At the r²SCAN level, Ga in the symmetric tilt Σ3(111)/[11̄0] GB of fcc Cu (Cu substitutional site, 2.1 Å off the boundary plane, 1 solute/0.66 nm²) (remark: this method missed its lab check) shows a solute binding energy relative to a substitutional site in bulk Cu, negative if bound of 0.02 eV.